Al on Ga's site next to Zn on Ga's site in InGaZnO4 in P2/m (Ga and Zn ordered in rows, charge 0, spin 1/2, about Cs symmetry, nucleus: Zn with 4 O at 1.94 to 1.99 Å, part of the defect, 2.54 Å from the atom with the most spin) was studied in PBEsol on HSE06 geometries (remark: the isotropic part lacks core polarization), where its isotropic part of the zinc-67 hyperfine coupling equals -11.6 MHz and its b(⁶⁷Zn) (hyperfine convention A∥ = a + 2b) equals 4.17 MHz.

Within HSE06 hybrid DFT, the N(O)-N(O) associate in wurtzite zinc(II) oxide (charge -1, spin 1/2, about Cs symmetry, nucleus: Zn with 2 N at 1.95 to 1.96 Å and 2 O at 2.01 Å, 1.95 Å from the atom with the most spin) (remark: the isotropic part lacks core polarization) is found to have an isotropic part of the zinc-67 hyperfine coupling of -102 MHz and a b(⁶⁷Zn) (hyperfine convention A∥ = a + 2b) of 10.5 MHz.